formula & theory & remark & result \\
\hline
Co/Pt(111) (single adatom, 1.5% biaxial tensile strain) & RPBE & not checked against measurements & E$_a$ for hopping along the fast-diffusion direction 0.221 eV \\
Au/Al(111) (single adatom, 3% biaxial tensile strain) & r²SCAN+rVV10 & not checked against measurements & E$_a$ for hopping along the fast-diffusion direction 0.108 eV; exchange diffusion barrier with a surface atom 0.427 eV \\
single Cl adatom on a clean WC(0001) slab terminated by W & RPBE & the same calculation in r2SCAN+rVV10 missed its lab check on barriers & E$_a$ for hopping along the fast-diffusion direction 0.553 eV \\
adsorbed Sn monomer on clean W$_2$N(001) in the tetragonal β-Mo$_2$N-type phase & rev-vdW-DF2 & the same calculation in r2SCAN+rVV10 missed its lab check on barriers; the surface is metastable, as it has a lower form & E$_a$ for hopping along the fast-diffusion direction 1.191 eV \\
nickel adatom on rhodium (111) & DFT (PBEsol) & the same calculation in r2SCAN+rVV10 missed its lab check on barriers & E$_a$ for hopping along the fast-diffusion direction 0.147 eV \\
sodium adatom on iridium (111) & DFT (PBEsol) & the same calculation in r2SCAN+rVV10 missed its lab check on barriers & E$_a$ for hopping along the fast-diffusion direction 0.020 eV \\
lone C adatom on an octahedrally coordinated (1T) PtSe$_2$ monolayer & HSE06//r²SCAN+rVV10 & the same calculation in r2SCAN+rVV10 missed its lab check on barriers; the adatom is metastable, as it's lower once it enters or rearranges the surface; it may sink or react before it hops; assumes that the spin changes freely along the path & E$_a$ for hopping along the fast-diffusion direction 1.764 eV \\